Calculated properties

At the DFT (r2SCAN) level, TlGa3Al2P6 in #156 shows a lowest optical phonon at the zone centre (negative if imaginary) of 36.60 cm⁻¹.
At the DFT (r2SCAN) level, HfTa2Ru3 in #123 shows a resistivity times mean free path, ρλ (along c) of 17.18 10⁻¹⁶ Ω m².